Within r²SCAN + T-matrix and Boltzmann transport, the point defect Ta_{Ge} in zincblende Ge0.5Si0.5 (ordered model, charge -1, 2 unpaired electrons, no free-carrier scattering, 1e20 defects/cm³) (remark: this method missed its lab check on dopants that give free carriers; leaves out scattering by the defect's spin or reorientation; the real, disordered material conducts heat much less well) is found to have a mean phonon scattering rate at 0.5 THz due solely to defect-induced IFC changes of 0.031 ns⁻¹, a mean phonon scattering rate at 1 THz due solely to defect-induced IFC changes of 0.52 ns⁻¹, a mean phonon scattering rate at 1.5 THz due solely to defect-induced IFC changes of 3.1 ns⁻¹, a mean phonon scattering rate at 2 THz due solely to defect-induced IFC changes of 15 ns⁻¹, a mean phonon scattering rate at 3 THz due solely to defect-induced IFC changes of 110 ns⁻¹ and a mean phonon scattering rate at 4 THz due solely to defect-induced IFC changes of 57 ns⁻¹.
An O atom (bonded to 4 In; 2.97 Å from the defect) at interstitial H (charge +1; as a hydroxyl; nearest metals Zn at 2.5 Å, In at 2.6 Å, Ga at 2.6 Å, In at 3.3 Å and Ga at 3.4 Å) in amorphous InGaZnO_x (In/Ga/Zn molar ratio 4/2/3) was studied in r2SCAN (remark: such values missed their lab check; a learned potential made the glass; includes a lasting rearrangement of the glass), where its ¹⁷O quadrupolar coupling constant C_Q equals 2.48 MHz and its quadrupole asymmetry parameter η equals 0.13.
Within HSE06, interstitial O in amorphous In-Ga-Zn oxide (In:Ga:Zn = 10:1:1) (mean over sites) (remark: a learned potential made the glass; not checked against measurements, and a related check on crystals missed; the RPA puts such levels lower in energy) is found to have a (0/2-) level's depth below the conduction band minimum of 0.58 eV.
Ti(NH2)Cl2/TiN(100) with mixed N/Ti termination was studied in optB88-vdW//rev-vdW-DF2 (remark: the same calculation in rev-vdW-DF2 missed its lab check), where its formation energy taking Ti(s), HCl(g), NH3(g) and H2(g) as the reference states equals -5.56 eV.
SiC* on Si-terminated PtSi(011) (setting with b < a < c) was studied in rev-vdW-DF2 (remark: this method missed its lab check), where its formation energy E_f with respect to gaseous CH4, SiH4 and H2 equals 2.58 eV.
A free-standing 0.43 nm thick (100) film of NiAl (Pm-3m) (3 atomic layers, both faces Al-terminated) was studied in PBEsol on rescaled r²SCAN geometries (remark: not checked against measurements), where its energy ΔE above the bulk crystal at T = 0 K with Al metal as the reservoir for atoms in excess of stoichiometry equals 0.495 eV atom⁻¹ and its nominal-area surface energy γ (0 K, excess atoms at the chemical potential of bulk Al metal) equals 1.45 J m-2.
A surface O atom (bonded to 2 Si, and to Mo of the adsorbate; 0.8 Å below the adsorbate-free surface's top heavy atom; one of 2 alike) beside reacted Mo(NMe2)4 (split into C6H18MoN3 (on O) and C2H6N (on Si)) on dried amorphous SiO2, with strained, exposed Si and 1.4 free OH per nm² (coverage 0.69 per nm²) was studied in r²SCAN on r²SCAN+rVV10 geometries (remark: one small patch, and a learned potential made the glass; the surface is metastable, as it has a lower form; other products may be lower), where its ground-state Bader charge of O equals -1.61 e and its CLS_max − CLS_min for O 1s over like atoms (initial state) equals 0.14 eV.
the surface reaction Ta(CH3)3Cl2(ads) + AlH2(ads) → Ta(CH3)3Cl(ads) + AlH2Cl(ads) on Al-terminated Al3Ta(110) was studied in rev-vdW-DF2 (remark: this method puts whole depositions too far uphill; an adsorbed state has a lower form, perhaps behind a barrier), where its ΔE of reaction with adsorbates at infinite separation equals -2.35 eV.
An Al_{Zn}-O_{i} pair in InGaZnO4 (P2/m) (Ga and Zn ordered in rows, charge +1, C1 symmetry, local vibrational mode: the 3rd highest of 4) was studied in r2SCAN (remark: may lie within the host's longitudinal optical band), where its normalized kinetic energy distribution (KED) weight of the O atom contributing most to the mode out of 3 nearby equals 0.17, its modal KE fraction (nearby O, 2nd highest value of 3) equals 0.16, its KE(defect O)/KE(mode) equals 0.14, its squared amplitude of the normalised mass-weighted eigenvector on one O atom at a distance of 1.82 Å from the defect Al equals 0.10, its squared amplitude of the normalised mass-weighted eigenvector on one O atom at a distance of 1.83 Å from the defect Al equals 0.10 and its fraction of the mode's kinetic energy on a nearby O atom (3rd largest contribution among 3 such atoms) equals 0.07.
cyclo[CH(CH3)CH2CH2CH2CH2] adsorbed on Rh(211) was studied in RPBE//rev-vdW-DF2 (remark: the same calculation in rev-vdW-DF2 missed its lab check), where its Ead (negative = bound) equals 0.34 eV and its reaction energy of formation from gaseous CH4 and gaseous H2 equals 5.19 eV.
Within ωB97M-V//ωB97X-D3(BJ), gaseous TiHCl3 (name: trichlorohydridotitanium) is found to have a contribution of chlorine 3p atomic orbitals to the molecular orbital that loses an electron on vertical ionization of 100 % and a root-mean-square radius of the orbital emptied on vertical ionisation of 2.4 angstrom.
polar orthorhombic (Pca21) ZrO2 with Cr on 12.5% of the cation sites and compensating vacancies on 3.12% of the O sites (stress-free, one quasi-random Zr28Cr4O62 cell, uniform polarization reversal with oxygen crossing the cation planes, through Pbcm) was studied in LDA (remark: not checked against measurements; includes an atom's hop to another site), where its ferroelectric switching barrier equals 149.0 meV per formula unit, its ΔE between final and initial polarization states, E_final − E_initial, with dopants kept on their original sites equals 21.9 meV per formula unit and its switched charge density along c divided by two (Ps) equals 75.7 μC cm⁻².
Within HSE06 on r²SCAN+rVV10 geometries, antipolar orthorhombic Pbca HfO2 with 3.12% uncompensated O vacancies on the O sites (clamped to the polar phase's (111) plane at -2% biaxial strain, in its own lowest orientation, Hf32O62 cell) (remark: not checked against measurements) is found to have a calculated band gap (counting any defect levels) of 2.35 eV.
Within ωB97M-V//PBE0-D3(BJ), the gas-phase reaction Ru(mmp)2 → Ru(mmp) + mmp (mmp: 1-methoxy-2-methyl-2-propoxo) (remark: not checked against measurements) is found to have a BDE at 298 K of 444.5 kJ mol⁻¹, a Gibbs free energy of reaction at 298 K and 1 bar of 373 kJ mol⁻¹, a Gibbs free energy of reaction at 500 K and 1 bar of 323 kJ mol⁻¹ and a Gibbs free energy of reaction at 700 K and 1 bar of 274 kJ mol⁻¹.
the surface reaction Ir(CO)3_ads → Ir(CO)2_ads + CO_ads over Ir(211) was studied in harmonic transition-state theory on r²SCAN+rVV10//rev-vdW-DF2 (remark: the same calculation in rev-vdW-DF2 missed its lab check on barriers), where its log10(kf/s⁻¹) at 200 °C equals 12.1, its log10(kf/s⁻¹) at 300 °C equals 12.3, its log10(kf/s⁻¹) at 400 °C equals 12.4 and its log₁₀(k_−1/s⁻¹), reverse step, per site with θ = 1 for each reacting adsorbate, T = 300 °C equals 5.3.
A C_{Ge}-V_{Ge} pair in Ge-I (net spin 1 μB at charge -1 and 2 μB at charge -2) was studied in DD-r²SCAN (remark: the spin is unsure; depends on the cell's size; such values missed their lab check), where its photoluminescence linewidth at 0 K for recombination of a conduction-band electron with the defect in charge state -1 equals 0.06 eV and its PL FWHM (0 K, hole capture, initial charge -2) equals 0.04 eV.
Within r²SCAN+rVV10, the reaction Ta(NtBu)(NMe2)3 → Ta(NtBu)(NMe2)2* + NMe2* (Ta(NtBu)(NMe2)3 = (tert-butylimido)tris(dimethylamido)tantalum) at a full inhibitor layer of aniline (bound by aniline → C6H6N* + ½ H2; 2.0 per nm²), less one molecule per cell, on bare W(110) (1.48 nm² cell) (remark: not checked against measurements; an unconfirmed saddle) is found to have a ΔETS (vs. separated reactants) of -2.32 eV, an activation barrier relative to the adsorbed state of 0.16 eV and a shift of the transition-state energy by the inhibitor, inhibited less uninhibited surface, each at its best site of 2.00 eV.
the gas-phase reaction Be(OiPr)2 → Be(OH)(OiPr) + propene was studied in transition-state theory on ωB97M(2)//PBE0-D3(BJ) (remark: not checked against measurements), where its lg(k∞/s⁻¹) at T = 200 °C equals -15.9, its lg(k∞/s⁻¹) at T = 300 °C equals -10.7 and its lg(k∞/s⁻¹) at T = 400 °C equals -7.1.
Within ωB97M-V/SMD//B3LYP-D4 with no outer waters, the [HfCl4(OH)2]²⁻ dianion in the aqueous phase (octahedral, singlet) is found to have a lowest Wiberg index of any hafnium–chlorine bond of 0.60, a largest WBI among the Hf–Cl bonds of 0.63 and a Wiberg bond index (WBI) between Hf and the hydroxo ligand of 0.82.
Within RPBE on rescaled r²SCAN geometries (VASP), Ge substituting for Sc at the (111) antiphase boundary in Al3Sc (Pm-3m) (with a shift of 1/2[1-10]) (remark: not checked against measurements; the reference site may not be converged) is found to have a segregation energy at the site closest to the fault plane (negative = bound) of -0.866 eV.
Within B2GP-PLYP-D3(BJ)//ωB97X-D3(BJ), electron-impact cracking of CF3O gas to CF3⁺ + O + 2e⁻ (parent molecule: trifluoromethoxy radical) (remark: not checked against measurements) is found to have a thermochemical threshold Eth(0 K) of 13.12 eV.
a TiO2/GeO2 superlattice (anatase structure, (001) orientation) (2 and 2 cation planes in turn, stress-free, space group P21/m, the ideal anatase cell's axes a ≤ b) was studied in LDA (remark: the same calculation in PBEsol on the r2SCAN+rVV10 structure missed its lab check), where its optical dielectric constant along the a axis equals 5.32, its optical dielectric constant along the b axis equals 5.31 and its clamped-ion dielectric constant in the c direction equals 5.10.
Within r2SCAN, O vacancy near the amorphous Al2O3/amorphous InGaZnO4 interface (5.1 Å into the amorphous Al2O3 from interface 1) (remark: one site in one model; shallow levels aren't counted; a nearby site is lower; a lower state of another sort isn't counted; a lower structure may be missing) is found to have a most stable charge state over the full EF range of the a-InGaZnO4 bandgap of 2 e.
the gas-phase dissociative electron attachment e⁻ + SnMe3(SiCl3) → SnMe2(SiCl3)⁻ + CH3 was studied in PBE0-D3(BJ)//ωB97X-D3(BJ) (remark: not checked against measurements), where its thermochemical threshold Eth(0 K) equals 0.30 eV.
Within CCSD(T)//ωB97X-D3(BJ), the gas-phase dissociative ionization e⁻ + Bi(vinyl)3 → Bi(vinyl)2⁺ + C2H3 + 2 e⁻ (remark: not checked against measurements) is found to have a thermochemical threshold Eth(0 K) of 9.41 eV.
the Li–Cu pair (neutral atoms, isolated) (lowest electronic state found, head-on collision, by centre-of-mass energy) was studied in scalar-relativistic PBE0 (remark: not checked against measurements), where its minimum interatomic separation R_min in a collision at 1000 eV equals 0.2633 angstrom and its minimum interatomic separation R_min in a collision at 3000 eV equals 0.1554 angstrom.
The etch step *PtBr + *Br → PtBr2(g) (the Pt is an adatom, and takes Br from the terrace) on Pt(111) with 0.9 Br per nm² on its terrace (1.07 nm² cell) was studied in r²SCAN+rVV10 (remark: its electronic state is in doubt; the open-shell product is less sure), where its zero-point vibrational energy correction to the reaction energy, final state the separated products equals -0.03 eV.
Zr2Ni2Sn (P4/mbm) was studied in RPBE (remark: not checked against measurements; the phonons aren't converged; the lattice has imaginary phonons at 295 K in one or more functionals), where its resistivity–mean free path product for transport along a, constant-λ approximation equals 32.7 ×10⁻¹⁶ Ω m², its ρ₀λ product along c (constant mean free path approximation) equals 8.44 ×10⁻¹⁶ Ω m² and its product of bulk resistivity and electron mean free path, averaged over current directions, with constant mean free path equals 16.7 ×10⁻¹⁶ Ω m².
The reaction Mo(cht)(CO)3 → Mo(cht)(CO)2* + CO (Mo(cht)(CO)3 = tricarbonyl(cycloheptatriene)molybdenum) at a full inhibitor layer of acetylacetone (enol) (bound by Hacac + OH* → C5H7O2* + H2O; 3.6 per nm²) on a-Al2O3 (7.2 OH/nm²) (1.11 nm² cell) was studied in ωB97M-V//r²SCAN+rVV10 (remark: not checked against measurements; a surface atom is drawn up, over an unknown barrier; an unconfirmed saddle; one patch of a glass that a learned potential made; the slab has a lower form), where its ΔETS (vs. separated reactants) equals 1.73 eV, its activation barrier relative to the adsorbed state equals 2.50 eV and its shift of the transition-state energy by the inhibitor, inhibited less uninhibited surface, each at its best site equals 1.55 eV.
the reactant-side complex (gas-phase silylation, AlCl3 + SiHCl3 → Al(SiCl3)Cl2 + HCl) (singlet) was studied in PBE0-D3(BJ)//ωB97X-D3(BJ) (remark: not checked against measurements), where its enthalpy at 298 K with respect to the infinitely separated reactants equals -38.7 kJ mol⁻¹.
the gas-phase ligand-exchange reaction Rh(CH2CHCH2)3 + Al(CH3)2Cl → Rh(CH2CHCH2)2Cl + Al(CH2CHCH2)(CH3)2 was studied in ωB97X-D3(BJ), where its Rh–C bond distance (reacting bond, first reactant) equals 2.13 angstrom, its Mayer bond index for the Rh-C bond that reacts in the first reactant equals 1.77, its Rh partial charge in the first reactant (Hirshfeld scheme) equals 0.39 e, its reacting Al-Cl bond distance in reactant 2 equals 2.11 angstrom, its Mayer bond order of the reacting Al-Cl bond in the second reactant equals 1.14 and its Hirshfeld charge on Al in the second reactant equals 0.58 e.
An O atom (bonded to 1 In and 2 Zn; 3.65 Å from the defect) at an O vacancy holding one H (charge -1; as H on metal; the missing O was bonded to 3 In and 1 Zn; nearest metals Zn at 1.8 Å, In at 1.8 Å, In at 2.2 Å, Zn at 2.9 Å and In at 3.2 Å) in a-In-Zn-O (cation ratio In:Zn = 2:1) was studied in HSE06 on r²SCAN geometries (remark: such values missed their lab check; a learned potential made the glass; it may ionize in a larger cell; metals trap two of the electrons, and in HSE06 such forms are almost never as stable as charge +1), where its ¹⁷O quadrupolar coupling constant C_Q equals 3.98 MHz.